First-principles data

With r2SCAN meta-GGA, we obtain for CeMn4Al8 in I4/mmm a shear modulus of 77.9 GPa, an elastic modulus (E) of 180 GPa, a transverse contraction ratio of 0.16, a ρ_calc of 4.65 g/cm³, a bulk modulus of 86.9 GPa and a universal anisotropy index A^U of 0.16. Calculations on Ru3Rh6Pt2 in P-1 with r2SCAN meta-GGA yield a nearest-neighbour Ru–Ru distance of 2.60 Å, a nearest-neighbour bond length d(Ru–Rh) of 2.63 Å, a nearest-neighbour Rh–Rh distance of 2.66 Å and a nearest-neighbour bond length d(Rh–Pt) of 2.69 Å. Calculations on La2Pt3Ge in Fmmm with r2SCAN meta-GGA yield a formation enthalpy of -1.2 eV per atom. With r2SCAN meta-GGA, we obtain for Sr6CaSn3N2 in Cmmm a total solar absorptance of an opaque surface of 62 %, a daylight transmission at 10 nm thickness of 38 %, a hyperbolic bandwidth of 0.05 eV and an average interband ε₂ between 800 and 2500 nm of 7.9. With r2SCAN meta-GGA, we obtain for Cu5AuGe2 in I4/mmm a number of 3d electrons per copper atom in filled states of 9.8, an occupied Cu 3d band center relative to the Fermi level of -3.19 eV, a number of 5d electrons per gold atom in filled states of 9.6, an occupied Au 5d band center relative to the Fermi level of -5.68 eV, a number of 4s electrons per germanium atom in filled states of 1.6 and an occupied Ge 4s band center relative to the Fermi level of -8.90 eV. With r2SCAN meta-GGA, we obtain for CuHgPO4 in C2/m a number of 3d electrons per copper atom in filled states of 9.2, a centre of gravity of the occupied Cu 3d states with respect to the top of the valence band of -2.10 eV, a number of 5d electrons per mercury atom in filled states of 9.9, a centre of gravity of the occupied Hg 5d states with respect to the top of the valence band of -5.21 eV, a number of 3p electrons per phosphorus atom in filled states of 1.1 and a centre of gravity of the occupied P 3p states with respect to the top of the valence band of -5.51 eV. Calculations on Ni2RuIrAl4 in R-3m with r2SCAN meta-GGA yield a formation enthalpy of -0.8 eV per atom. With r2SCAN meta-GGA, we obtain for Ti8Bi2Te in C2/m a magnetic moment per atom of 0.2 Bohr magnetons per atom.